First-principles data

We ran hybrid DFT (HSE06) on C on Al's site next to La on Al's site in α-Al2O3 (space group R-3c) (charge 0, spin 1/2, about C1 symmetry, nucleus: O with 3 Al at 1.79 to 1.84 Å, 2.45 Å from the atom with the most spin) and found that its smallest-magnitude principal value of the ¹⁷O hyperfine tensor is -13.8 MHz, its intermediate-magnitude principal value of the ¹⁷O hyperfine tensor is -13.8 MHz, its oxygen-17 hyperfine interaction tensor eigenvalue farthest from zero is -30.2 MHz and its core contribution to the ¹⁷O Fermi contact term is 3.86 MHz.

When a molybdenum dopant on a gallium site (Mo_Ga) in β-Ga₂O₃ (charge 0, spin 3/2, on the Ga site with 6 O at a mean 2.00 Å, about Cs symmetry, nucleus: O with 2 Ga at 1.82 Å and 1 Mo at 2.06 Å, 2.06 Å from the atom with the most spin) is calculated with hybrid DFT (HSE06), the smallest-magnitude principal value of the ¹⁷O hyperfine tensor is -1.76 MHz, the intermediate-magnitude principal value of the ¹⁷O hyperfine tensor is 2.21 MHz, the oxygen-17 hyperfine interaction tensor eigenvalue farthest from zero is 4.81 MHz and the core contribution to the ¹⁷O Fermi contact term is 1.82 MHz.

We ran hybrid DFT (HSE06) on Zr on In's site next to a vacancy of In in bixbyite In2O3 (space group Ia-3) (charge -1, spin 1/2, on the In site with 6 O at a mean 2.18 Å and the In site with 6 O at a mean 2.19 Å, about C1 symmetry, nucleus: O with 4 In at 2.16 to 2.22 Å, 2.66 Å from the atom with the most spin) (remark: this charge is never the stable one) and found that its smallest-magnitude principal value of the ¹⁷O hyperfine tensor is 3.54 MHz, its intermediate-magnitude principal value of the ¹⁷O hyperfine tensor is 3.89 MHz, its oxygen-17 hyperfine interaction tensor eigenvalue farthest from zero is -27.0 MHz and its core contribution to the ¹⁷O Fermi contact term is 8.47 MHz.

We ran hybrid DFT (HSE06) on the aluminum-fluorine pair (Al_Ge–F_O) in α-quartz GeO₂ (charge +1, spin 1/2, about C1 symmetry, nucleus: O with 1 Al at 1.82 Å and 1 Ge at 1.84 Å, with the most spin) (remark: HSE06, which gave the structure, may spread the hole too far) and found that its smallest-magnitude principal value of the ¹⁷O hyperfine tensor is 71.2 MHz, its intermediate-magnitude principal value of the ¹⁷O hyperfine tensor is 73.3 MHz, its oxygen-17 hyperfine interaction tensor eigenvalue farthest from zero is -295 MHz and its core contribution to the ¹⁷O Fermi contact term is 103 MHz.

We ran hybrid DFT (HSE06) on the indium-scandium pair (In_Hf–Sc_Hf) in m-HfO₂ (charge -1, spin 1/2, about C1 symmetry, nucleus: O with 1 Hf at 2.10 Å, 1 Sc at 2.10 Å, 1 In at 2.40 Å and 1 O at 2.40 Å, with the most spin) (remark: a lower, rearranged state exists) and found that its smallest-magnitude principal value of the ¹⁷O hyperfine tensor is 62.6 MHz, its intermediate-magnitude principal value of the ¹⁷O hyperfine tensor is 64.0 MHz, its oxygen-17 hyperfine interaction tensor eigenvalue farthest from zero is -264 MHz and its core contribution to the ¹⁷O Fermi contact term is 93.2 MHz.

When the boron-titanium pair (B_Si–Ti_Hf) in zircon-type HfSiO₄ (charge 0, spin 1/2, about Cs symmetry, nucleus: O with 1 Ti at 2.03 Å, 1 B at 2.27 Å and 1 Hf at 2.31 Å, with the most spin) is calculated with hybrid DFT (HSE06) (remark: a lower, rearranged state exists), the smallest-magnitude principal value of the ¹⁷O hyperfine tensor is 87.3 MHz, the intermediate-magnitude principal value of the ¹⁷O hyperfine tensor is 92.5 MHz, the oxygen-17 hyperfine interaction tensor eigenvalue farthest from zero is -309 MHz and the core contribution to the ¹⁷O Fermi contact term is 116 MHz.

We ran hybrid DFT (HSE06) on the zirconium-copper pair (Zr_Si–Cuᵢ) in quartz (SiO₂) (space group No. 154) (charge 0, spin 1/2, about C1 symmetry, nucleus: O with 1 Si at 1.59 Å and 1 Zr at 1.99 Å, 2.69 Å from the atom with the most spin) (remark: this charge is never the stable one) and found that its smallest-magnitude principal value of the ¹⁷O hyperfine tensor is -14.7 MHz, its intermediate-magnitude principal value of the ¹⁷O hyperfine tensor is -15.3 MHz, its oxygen-17 hyperfine interaction tensor eigenvalue farthest from zero is -53.0 MHz and its core contribution to the ¹⁷O Fermi contact term is 9.86 MHz.

When a nickel dopant on a zirconium site (Ni_Zr) in monoclinic ZrO₂ (charge -1, spin 1/2, about C1 symmetry, nucleus: O with 1 Ni at 2.00 Å and 3 Zr at 2.18 to 2.30 Å, 2.0 Å from the atom with the most spin) is calculated with hybrid DFT (HSE06), the smallest-magnitude principal value of the ¹⁷O hyperfine tensor is -7.83 MHz, the intermediate-magnitude principal value of the ¹⁷O hyperfine tensor is 9.10 MHz, the oxygen-17 hyperfine interaction tensor eigenvalue farthest from zero is -9.60 MHz and the core contribution to the ¹⁷O Fermi contact term is -5.65 MHz.

When the hafnium-hafnium pair (Hf_La–Hf_La) in hexagonal La₂O₃ (charge -1, spin 1/2, about C1 symmetry, nucleus: O with 4 La at 2.31 to 2.57 Å, part of the defect, 5.09 Å from the atom with the most spin) is calculated with hybrid DFT (HSE06) (remark: this charge is never the stable one; the cell is far too small for this state), the smallest-magnitude principal value of the ¹⁷O hyperfine tensor is -2.34 MHz, the intermediate-magnitude principal value of the ¹⁷O hyperfine tensor is -2.39 MHz, the oxygen-17 hyperfine interaction tensor eigenvalue farthest from zero is -2.88 MHz and the core contribution to the ¹⁷O Fermi contact term is 0.01 MHz.

When the lanthanum-tungsten pair (La_Hf–W_Hf) in ordered Hf₀.₅Zr₀.₅O₂ (space group No. 7) (polar orthorhombic phase, Hf and Zr in alternate (001) planes, charge -1, spin 1, about C1 symmetry, nucleus: O with 2 Zr at 2.08 to 2.34 Å, 1 W at 2.12 Å, 1 Hf at 2.21 Å and 1 O at 2.39 Å, 2.12 Å from the atom with the most spin) is calculated with hybrid DFT (HSE06), the smallest-magnitude principal value of the ¹⁷O hyperfine tensor is 0.27 MHz, the intermediate-magnitude principal value of the ¹⁷O hyperfine tensor is -2.92 MHz, the oxygen-17 hyperfine interaction tensor eigenvalue farthest from zero is 5.67 MHz and the core contribution to the ¹⁷O Fermi contact term is 0.87 MHz.

When Mo on Ti's site in rutile TiO2 (space group P42/mnm) (charge -1, spin 3/2, about D2h symmetry, nucleus: O with 2 Ti at 1.91 Å and 1 Mo at 2.05 Å, 2.05 Å from the atom with the most spin, mean of 2 alike) is calculated with hybrid DFT (HSE06), the smallest-magnitude principal value of the ¹⁷O hyperfine tensor is 2.70 MHz, the intermediate-magnitude principal value of the ¹⁷O hyperfine tensor is 4.57 MHz, the oxygen-17 hyperfine interaction tensor eigenvalue farthest from zero is 5.12 MHz and the core contribution to the ¹⁷O Fermi contact term is -0.32 MHz.

When a germanium dopant on a magnesium site (Ge_Mg) in MgO (charge +1, spin 1/2, about Oh symmetry, nucleus: O with 1 Ge at 2.08 Å and 5 Mg at 2.13 to 2.15 Å, 2.08 Å from the atom with the most spin, mean of 6 alike) is calculated with hybrid DFT (HSE06) (remark: this charge is never the stable one), the smallest-magnitude principal value of the ¹⁷O hyperfine tensor is -76.8 MHz, the intermediate-magnitude principal value of the ¹⁷O hyperfine tensor is -76.8 MHz, the oxygen-17 hyperfine interaction tensor eigenvalue farthest from zero is -122 MHz and the core contribution to the ¹⁷O Fermi contact term is 11.1 MHz.